{"compound": "Ti2Zn2In", "space_group": "Cmmm", "method": "r2SCAN meta-GGA", "V/N [A^3/atom]": 16.5}
{"compound": "zinc telluride", "method": "a photovoltaic cell's simulation (drift-diffusion, with HSE06's gap and AMSET on r²SCAN's bands)", "PV cell efficiency (lamp illumination) [%]": 17.5, "PV cell fill factor in lamplight [%]": 81, "short-circuit current density J_sc normalized to lamp irradiance [mA/W]": 197, "open-circuit photovoltage under lamp light [V]": 1.10}